Computed values

- LaAl2ScO6 (P3m1): HSEsol calculated band gap 4.28 eV
- TaSi3C4 (Pm), at 3 GPa: r2SCAN meta-GGA calculated band gap 0.00 eV
- SnIn2 (Fm-3m): BLYP+SOC calculated band gap 0.00 eV
- 2H-aluminum phosphide: GGA-PBE calculated band gap 1.96 eV [measured: AlP (phase not stated): band gap = 2.45 eV (approximate)]